Calculated properties

formula, space group, case, functional, remark, result
monoclinic ZrO2(-111) hydroxylated to 4.5 bridged OH groups/nm², -, "O atom (bonded to C, and to Zr of the surface) of intact adsorbed benzaldehyde, surface concentration Γ = 0.75 nm⁻²", r2SCAN ΔSCF on r2SCAN+rVV10 geometries, not checked against measurements; a bond of the surface opens, core-level O 1s binding-energy shift (relative to O bonded to C in gaseous benzaldehyde) -1.96 eV; initial-state part of the O 1s shift (relative to O bonded to C in gaseous benzaldehyde) -0.79 eV; final-state (screening) part of the O 1s shift (relative to O bonded to C in gaseous benzaldehyde) -1.17 eV
clean (111) surface of aluminum, -, "W atom (bonded to 6 F, and to Al of the surface) of intact adsorbed WF6, surface concentration Γ = 0.91 nm⁻²", PBEsol ΔSCF on r2SCAN+rVV10 geometries, "not checked against measurements; partly dissociated, with a bond stretched by over 18%; at best metastable, as a reacted form is lower; about the mean of a spin-split line; less sure for a transition metal in a compound", shift in W 4f7/2 core ionisation energy (binding energy plus adsorbate-free surface work function) relative to tungsten attached to 6 F in WF6 gas -7.80 eV
4H-CSi, -, "B_{C}-Mg_{Si} associate, on the quasi-cubic site of C and the quasi-cubic site of Si, net spin 1 μB at charge +2 and 2 μB at charge +1", HSE06 + one-dimensional multiphonon theory, "it has rearranged away from the named sites; one charge is never the lowest (negative U); the same atoms are lower as another defect; from an extrapolated curve; other routes probably dominate; such values missed their lab check badly, and real capture can be far faster", "direct MPE electron capture cross section at 300 K (initial charge +2) 1.6e-20 cm²; direct MPE electron capture cross section at 150 K (initial charge +2) 9.2e-21 cm²; direct MPE electron capture cross section at 450 K (initial charge +2) 4.6e-20 cm²; electron capture coefficient Cn at 300 K by direct multiphonon capture, initial charge state +2 3.2e-13 cm³/s; activation energy of the electron capture cross-section near 300 K, charge state +2 0.05 eV; hole-capture cross section of the +1 charge state at 300 K, direct multiphonon process 4.6e-23 cm²"
zinc-blende ZnS, F-43m, "Sn migration by the vacancy mechanism, path: the lowest for long-range travel, on Zn's site, paired with a vacancy of Zn, charge 0", r²SCAN, a rival form or path lies close; not checked against measurements, "Em(ΔV/V0 = -1.5%, hydrostatic strain) 1.369 eV; Em(ΔV/V0 = +1.5%, hydrostatic strain) 1.306 eV; Em at -2% biaxial (001) in-plane strain, most favourable orientation 1.258 eV; Em at +2% biaxial (001) in-plane strain, most favourable orientation 1.239 eV; lowest migration barrier over all orientations with uniaxial stress along [110] giving -1% strain 1.300 eV; lowest migration barrier over all orientations with uniaxial stress along [110] giving +1% strain 1.314 eV"
Ir, Fm-3m, "randomly placed Ta atoms on Ir sites, 2.9 per 100 lattice sites, atoms at rest, averaged over directions", PBEsol + Kubo-Greenwood, "spin-orbit coupling, which is left out, would probably raise it", electrical resistivity in the T → 0 limit 7.6 μΩ-cm; concentration-normalised residual resistivity of the defects 2.6 μΩ cm per % of sites
a Ga dangling bond (backed by two As and one O) with added SH near the interface of Al2O3 on cation-terminated In0.5Ga0.5As(001), -, "0.4 Å into the In0.5Ga0.5As from interface 1, the upper cation-terminated (001) face of In0.5Ga0.5As against Al2O3", HSE06, "one site in one model; the site was built around H, so may be tight; a lower structure may be missing; not checked against measurements", "passivation reaction energy (negative if exothermic) exchanging atoms with orthorhombic S8 and H2 molecules (Fermi level at mid-gap of In0.5Ga0.5As) -1.04 eV; defect passivation reaction energy from H2S evolving 1/2 H2, exothermic negative, EF at midgap of In0.5Ga0.5As -0.62 eV"
Pd2Si, P-62m, Sn_{i} migration, r²SCAN, "not checked against measurements; a lower, disordered structure isn't counted", "Em along [001] 2.85 eV; activation energy for migration in three dimensions 2.99 eV; transition-state solution energy of Sn, highest saddle, vs. elemental bulk Sn 3.43 eV"
cubic O3Y2, -, "Zr_{Y}-Zr_{Y} associate, most stable configuration of each charge state", HSE06, not checked against measurements, "Ω_rel at q = 0 -9.1 Å^3; lower bound over defect orientations of the formation energy change per unit tensile biaxial strain in the (001) plane, defect charge 0 73 meV/%; largest (most positive or least negative) strain derivative of the formation energy among defect orientations, (001) biaxial tension, q = 0 106 meV/%; strain derivative of the defect formation energy for uniaxial stress along [110] (tensile strain positive), charge state 0, minimum over defect orientations 7 meV/%; maximum ∂E_form/∂ε over orientations, uniaxial tension along [110] with lateral relaxation, charge state 0 66 meV/%"